First-principles data

Calculations on an O atom (bonded to 1 Ga and 2 Zn; 3.97 Å from the defect) at an O vacancy (charge 0; the missing O was bonded to 1 In, 1 Ga and 1 Zn; nearest metals Zn at 1.6 Å, Ga at 1.9 Å, In at 1.9 Å, Ga at 2.6 Å and Ga at 3.0 Å) in a-InGaZnO₄ with LAK on r²SCAN geometries (remark: such values missed their lab check; a learned potential made the glass) yield a C_Q (e²qQ/h) of ¹⁷O of 3.67 MHz.